First-principles data

* SrCoAsO$_{6}$ in P312, (11-20)-oriented surface, 9.7 Å slab: PBEsol ionization energy 6.70 eV